rev-vdW-DF2//r2SCAN+rVV10 gives the reaction N-H* + MoCl5 → N-MoCl4* + HCl at a full inhibitor layer of methanesulfonic acid (bound by MeSO3H + NH2* → CH3SO3* + NH3; 3.4 per nm²) on amorphous Si3N4 with surface densities of 4.3 NH2 and 4.3 NH per nm² (in-plane cell area 1.16 nm²) (remark: not checked against measurements; its edge-sharing tetrahedra may be unusually reactive; one patch of a glass that a learned potential made; the slab has a lower form) a reaction energy from the separated reactants to the adsorbed products of -0.17 eV and an E(separated products) − E(separated reactants) of 0.17 eV. PBEsol ΔSCF on r2SCAN+rVV10 geometries gives an F atom (bonded to Si of the surface) of reacted SiF4 (split into F3Si (on Co) and F (on Si)) on clean CoSi2(111) with the surface stacking sequence Si/Co/Si (adsorbed at a surface density of 0.91 × 10¹⁴ per cm²) (remark: its lab check passed, but had no case like this; other products may be lower) a F 1s binding energy (referenced to the Fermi level, calibrated to one measured line) of 684.48 eV. PBE0-D3(BJ)//ωB97X-D3(BJ) gives gaseous Ge(OAc)2 (name: bis(acetato)germanium) (remark: not checked against measurements) a vertical ionization potential of 9.22 eV, an adiabatic ionization energy of 8.53 eV, an adiabatic electron affinity (AEA) for forming the rearranged anion of 0.74 eV and a vertical detachment energy (VDE) of the structurally rearranged anion of 1.93 eV. DD-PBE0 on HSE06 geometries gives Ni in an interstitial position in m-hafnium oxide (charge +1, spin 1/2, about Ci symmetry, nucleus: Hf with 7 O at 2.08 to 2.24 Å and 1 Ni at 2.48 Å, 2.48 Å from the atom with the most spin, mean of 2 alike) a spin density integrated over the atom's Voronoi cell of -0.013 electrons. LAK on r2SCAN geometries predicts that an O atom (bonded to 1 In, 1 Ga and 1 Zn; 3.47 Å from the defect) at an O vacancy (charge 0; the missing O was bonded to 1 In, 1 Ga and 1 Zn; nearest metals Ga at 1.5 Å, In at 1.9 Å, Zn at 2.2 Å, Ga at 3.3 Å and Ga at 3.4 Å) in low-density amorphous InGaZnO4 (4.75 g/cm³) (remark: such values missed their lab check; a learned potential made the glass) has a C_Q(¹⁷O) of 3.57 MHz. transition-state theory with Eckart tunneling on PBE0-D3(BJ)//ωB97X-D3(BJ) predicts that the gas-phase abstraction ScCl3 + SiH3 → ScCl2 + SiH3Cl (remark: not checked against measurements; in ωB97M-V at 300 °C it's limited by the products' separation, so only an upper bound; overstated, as the saddle lies below the reactants) has a log10 k_HPL at 100 °C (k in cm³/molecule/s) of -17.1, a log10 k_HPL at 200 °C (k in cm³/molecule/s) of -15.5, a log10 k_HPL at 300 °C (k in cm³/molecule/s) of -14.5 and a log10 k_HPL at 400 °C (k in cm³/molecule/s) of -13.8. DFT (PBEsol) gives polar orthorhombic ZrO2 (space group Pca2_1) with 3.12% of the cations replaced by Sc and 3.12% by Nb (zero stress, single Zr30ScNbO64 SQS, single domain, axis 1 ∥ long axis, axis 3 ∥ P (fluorite reference)) (remark: not checked against measurements) a d33 of -2.4 pm/V, a d31 of -2.8 pm/V, a d32 of -3.1 pm/V, a d15 of -3.4 pm/V, a d24 of 9.8 pm/V and a clamped-film piezoelectric coefficient d33,f along c of -4.30 pm/V. r2SCAN+rVV10 predicts that MoCl5 adsorbed on a full inhibitor layer of acetylacetone (enol) (bound by Hacac → C5H7O2* + ½ H2; 3.4 per nm²), less one molecule per cell, on TiN(100) (clean surface) (in-plane cell area 1.78 nm²) has a shortest chlorine–titanium distance, from the molecule to the surface of 2.45 Å, a z-position of the precursor Mo relative to the top heavy atom of the undisturbed layer of -0.3 Å and a net QTAIM (Bader) charge of the adsorbed species of -1.52 e. ωB97M-V//ωB97X-D3(BJ) predicts that the gas-phase dissociative electron attachment e⁻ + ClO3 → ClO2 + O⁻ (remark: not checked against measurements) has a thermochemical reaction threshold ΔE(0 K) of 0.04 eV. r2SCAN with a full core hole gives an O atom (neighbours Ga at 1.84 Å (which has 4 O), In at 2.08 Å (6 O), In at 2.23 Å (7 O), In at 2.37 Å (6 O)) in amorphous In-Ga-O with In:Ga = 1:1 (pristine, quenched model 4, 1 eV broadening, energies calibrated against the measured ZnO peak) (remark: such values missed their lab check; a learned potential made the glass) a photon energy at which the O K-edge absorption cross section first reaches 0.25 Mb of 532.07 eV, an E_centroid (O K-edge XAS, 528–548 eV) of 538.56 eV, an oxygen K-edge absorption peak energy (1st of 2 peaks) of 534.5 eV and an O K-edge NEXAFS peak energy (2nd peak out of 2) of 537.5 eV. ωB97M-V//ωB97X-D3(BJ) predicts that the reaction SiH2Cl2(g) + SiH4(g) → SiH3SiH2Cl(g) + HCl(g) (remark: not checked against measurements) has a ΔrH(298 K) of 101.5 kJ/mol, a Gibbs free energy of the products relative to the reactants at 100 °C and 1 bar of 95.6 kJ/mol, a Gibbs free energy of the products relative to the reactants at 200 °C and 1 bar of 93.9 kJ/mol, a Gibbs free energy of the products relative to the reactants at 300 °C and 1 bar of 92.1 kJ/mol and a Gibbs free energy of the products relative to the reactants at 400 °C and 1 bar of 90.1 kJ/mol. ωB97M-V//ωB97X-D3(BJ) predicts that the reactant complex of the gas-phase protolysis AlCl3 + (CH3)2NNH2 → Al(CH3N(CH3)NH)Cl2 + HCl (singlet) (remark: not checked against measurements) has a H(298 K) − ΣH(free reactants, 298 K) of -180.8 kJ/mol. scalar-relativistic r2SCAN predicts that an isolated neutral Ge–Au atom pair (lowest-lying electronic state obtained) has a HOMO eigenvalue at an interatomic distance of 0.35 Å of -3.67 eV, a HOMO eigenvalue at an interatomic distance of 0.4 Å of -4.14 eV, a HOMO eigenvalue at an interatomic distance of 0.45 Å of -4.39 eV, a HOMO eigenvalue at an interatomic distance of 0.5 Å of -4.18 eV, a HOMO eigenvalue at an interatomic distance of 0.6 Å of -4.21 eV and a HOMO eigenvalue at an interatomic distance of 0.7 Å of -4.55 eV. transition-state theory on HSE06-D3(BJ)//r2SCAN+rVV10 gives the reaction O-H* + BCl3 → O-BCl2* + HCl on amorphous SiO2 surface with an OH density of 4.1 nm⁻² (surface cell area 1.45 nm², p = 10 Pa) (remark: not checked against measurements; one patch of a glass that a learned potential made; the slab has a lower form) a −kB d ln k_des/d(1/T) of the gaseous product at 250 °C of 0.29 eV and a base-10 logarithm of the product desorption rate constant in s⁻¹ at 250 °C of 12.6. r2SCAN-D4//ωB97X-D3(BJ) gives the gas-phase dissociative electron attachment e⁻ + Al(OiPr)2 → Al(OiPr) + OiPr⁻ (remark: not checked against measurements) a thermochemical reaction threshold ΔE(0 K) of 1.22 eV. r2SCAN meta-GGA gives wurtzite ZnO with Mg on 50% of the cation sites ((0001) film at +1% biaxial strain, one quasi-random Zn24Mg24O48 cell) (remark: not checked against measurements) a low-frequency dielectric constant for E ⊥ c, clamped cell of 6.87 and a static dielectric constant along c at fixed strain of 8.16. r2SCAN meta-GGA predicts that a Zn atom (bonded to 4 O; 3.33 Å from the defect) at an O vacancy holding two H (charge +2; as one H on metal and a hydroxyl; the missing O was bonded to 1 In, 1 Ga and 1 Zn; nearest metals Zn at 1.7 Å, Ga at 2.0 Å, In at 2.8 Å, Zn at 3.3 Å and Zn at 3.3 Å) in a-InGaZnO (In:Ga:Zn = 5:1:6) (remark: such values missed their lab check; a learned potential made the glass) has a C_Q(⁶⁷Zn) of 23.5 MHz and an asymmetry parameter η of the electric field gradient tensor of 0.32. LAK with a full core hole on r2SCAN geometries predicts that the mean spectrum of 8 random O atoms in a-InGaZnO (In:Ga:Zn = 4:1:1) (pristine, quenched model 3, 1 eV broadening, energies calibrated against the measured ZnO peak) (remark: not checked against measurements; a learned potential made the glass) has an O K-edge XAS peak cross-section (1st of 2 peaks) of 0.97 Mb and a σ_abs at O K-edge peak 2 of 2 of 0.69 Mb. r2SCAN+rVV10 predicts that vacancy-compensated Ca-doped wurtzite Al0.67Sc0.33N (Ca on 6.25% of cation sites, vacancies on 2.08% of N sites) (zero stress, one Al29Sc16Ca3N47 special quasirandom structure (SQS)) has a low-frequency dielectric constant for E ⊥ c, clamped cell of 10.09 and a static dielectric constant along c at fixed strain of 13.95. CCSD(T)//ωB97X-D3(BJ) predicts that the gas-phase ion-pair formation e⁻ + tBuCOOH → (CH3)3CCO2⁺ (as loosely held pieces) + H⁻ + e⁻ (parent molecule: pivalic acid) (remark: not checked against measurements) has a thermochemical reaction threshold ΔE(0 K) of 9.70 eV. PBEsol ΔSCF on r2SCAN+rVV10 geometries gives a Cl atom (in Cl3Mo; bonded to Mo, and to 3 Mo of the surface) of the adsorbed product of the step MoCl4* → MoCl3* + Cl* (earlier: MoCl5 dissociates at its bond to Cl) on bare Mo(110) (coverage 0.89 per nm²) (remark: not checked against measurements; the product may have lower forms) a chemical shift of the chlorine 2p3/2 binding energy relative to chlorine bonded to hydrogen in HCl vapour, corrected by adding the work function of the adsorbate-free surface of -3.04 eV. a collision-limit estimate on CCSD(T)//PBE0-D3(BJ) gives the gas-phase reaction SnCl3(dmae) → SnCl3 + dmae (dmae: 2-dimethylaminoethoxo) (remark: not checked against measurements) an upper limit of log10 k∞ (k∞ in s⁻¹) at 200 °C of -21.3, an upper limit of log10 k∞ (k∞ in s⁻¹) at 300 °C of -14.0 and an upper limit of log10 k∞ (k∞ in s⁻¹) at 400 °C of -8.8. r2SCAN meta-GGA predicts that Al substituting for Ni at the Σ7 (321)[-111] symmetric tilt grain boundary in CsCl-type NiAl (3.26 solute atoms per nm²) (remark: the solute changed the boundary's structure) has a d_min(Al-Ni) of 2.39 Å, a minimum Al-Al distance of 2.55 Å and a dilation normal to the GB plane relative to the clean GB of 0.27 Å. HSE06 hybrid DFT gives full-Heusler LiIrGa2 (remark: not checked against measurements) a specific Sharvin conductance, (001) plane of 0.900 ×10¹⁵ S/m², a specific Sharvin conductance, (110) plane of 0.881 ×10¹⁵ S/m², a specific Sharvin conductance, (111) plane of 0.892 ×10¹⁵ S/m² and a ⟨G/A⟩ in the ballistic limit, averaged over all plane normals of 0.892 ×10¹⁵ S/m².